Calculated properties

Q: What does scalar-relativistic ωB97M-V give for a two-atom system of uncharged Ni and Zr in free space (lowest-lying state found, measured from the free-atom dissociation limit) (remark: not checked against measurements)?
A: The two-body interaction energy at 0.6 Å separation is 995.9 eV, the two-body interaction energy at 0.7 Å separation is 538.4 eV, the two-body interaction energy at 0.8 Å separation is 299.5 eV, the two-body interaction energy at 0.9 Å separation is 173.6 eV, the two-body interaction energy at 1 Å separation is 103.6 eV and the two-body interaction energy at 1.1 Å separation is 62.33 eV.